Computed values

When La on B's site in h-BN in P63/mmc is calculated with DD-RSH-CAM (remark: the carriers may be the host's own), the FWHM at room temperature of the luminescence from electron capture by a centre of charge +1 is 0.78 eV.
When substitutional platinum (Pt_Rh) in metallic rhodium (Rh) in Fm-3m is calculated with LAK + defect scattering theory (remark: spin-orbit coupling would change it), the specific residual resistivity (dilute limit) is 0.178 μΩ cm per at.%.
We ran HSE06 on a pair made of substitutional gallium on the silicon site and substitutional phosphorus on the silicon site (Ga_Si–P_Si) in α-quartz silicon dioxide (charge -1, spin 1/2, about C1 symmetry, nucleus: O with 1 Si at 1.61 Å and 1 P at 1.69 Å, 1.69 Å from the atom with the most spin) (remark: this charge is never the stable one) and found that its p-projected spin magnetization within the atom's PAW sphere is 0.127 electrons.
When the reaction C (second layer) + Ge (top layer) → C (top layer) + Ge (second layer) (direct exchange between the top two layers; the two bonded atoms swap places directly, with no adatom or vacancy to help) on H-passivated Ge(001)-(2×1) (surface cell area 2.56 nm²) is calculated with RPBE//r2SCAN+rVV10 (remark: not checked against measurements; a structure isn't fully relaxed; the path was followed in a higher electronic state), the energy barrier is 2.63 eV, the activation energy of the reverse reaction is 3.49 eV and the maximum uphill energy along the reaction pathway, from any state to any later one is 2.72 eV.
When an O atom (bonded to 3 Ga; to 2 Ga without the defect; 3.65 Å from the defect) at interstitial H (charge -1; as a hydroxyl; nearest metals Ga at 2.5 Å, Ga at 2.5 Å, Ga at 2.6 Å, Ga at 2.7 Å and Ga at 2.7 Å) in Ga2O3 with an amorphous structure is calculated with r²SCAN (remark: not checked against measurements; a learned potential made the glass; metals trap two of the electrons, and in HSE06 such forms are almost never as stable as charge +1; includes a lasting rearrangement of the glass; without the cell's charged background, about 0.2 eV higher per unit of positive charge; with the core hole its sign may differ), the O 1s binding energy shift without final-state effects, relative to the O average in the defect-free film is 0.04 eV and the initial-state O 1s core-level binding energy shift relative to the same atom in the defect-free structure is 0.77 eV.
We ran rev-vdW-DF2 on r2SCAN+rVV10 geometries on one HCl molecule in a-C:H with a hydrogen content of 36 at.% (simulation cell C96H54) (limiting constriction of one cell, ring size 27 (all C), centered 1.48 Å from the closest atom of the pristine network, d_min(H–C) = 1.45 Å) (remark: not checked against measurements; the glass is a bond-switching model; for the intact gas, which may also react with the glass) and found that its gas permeation barrier, taken as the maximum insertion energy along the easiest path through the glass with respect to the free gas is 3.55 eV and its migration energy Em (deepest site to the peak of the lowest-barrier path across the glass) is 4.01 eV.
We ran ωB97M-V//ωB97X-D3(BJ) on the gas-phase dissociative electron attachment e⁻ + WO2(OH)(OtBu) → WO(OH)(OtBu)⁻ + O (remark: not checked against measurements) and found that its thermochemical onset at 0 K is 6.17 eV.
We ran r²SCAN on regular network In-O bond near the interface of a-In3GaZn2O8 with an a-Al2O3 overlayer (1.7 Å into the amorphous In3GaZn2O8 from interface 1, total charge 0, reaction: among the atoms of In-O + HF, a step that breaks In-O, Zn-O, O-Al and O-H and forms Ga-F, In-O, In-O and O-H) (remark: one path at one site in one model; not checked against measurements) and found that its EIS relative to neutral site + HF(g) is 0.00 eV and its energy of the final state with respect to the neutral site plus free HF is -0.91 eV.